## WMo2CrN4 (P-6m2), P substituting for N (next to 3 Mo and 3 W), 1 in 16
N12 results
energy of substitution: 1.73 eV

## Ti3Pt (Pm-3n), Pd substituting for Pt, 1 in 8
r²SCAN results
energy of substitution: 1.40 eV

## fergusonite YNbO4 (C2/c, no. 15), point defect Br_O (4-fold site), 1 of 16 replaced
SCAN results
remark: doubtful: it includes the strain energy of another functional's geometry
energy of substitution: 5.40 eV

## L12 Ni3Ge, point defect Sc_Ni, 1 of 24 replaced
r²SCAN results
energy of substitution: -0.06 eV

## tetragonal In2S2Se (I41md, no. 109), point defect Po_S, 1 of 16 replaced
HSE06 results
energy of substitution: 0.73 eV

## tetragonal NbV2Ga2 (P4/mbm, no. 127), point defect Ti_V, 1 of 12 replaced
r²SCAN results
remark: doubtful: it includes the strain energy of another functional's geometry
energy of substitution: -0.49 eV

## rhombohedral La2PtSe (R-3m, no. 166), point defect S_Se, 1 of 7 replaced
r2SCAN+SOC results
remark: doubtful: it includes the strain energy of another functional's geometry
energy of substitution: -0.19 eV

## tetragonal AgZn2Ga (P4/mmm, no. 123), point defect Co_Zn, 1 of 16 replaced
HSE06 results
energy of substitution: 0.69 eV